According to hybrid DFT (HSE06), CsI4MgRb (space group No. 63) has a calculated band gap of 3.6 eV.
According to BEEF-vdW, MoSi2W3 (space group No. 42) (-2% [100] uniaxial strain) has a volume of 15 Å³/atom.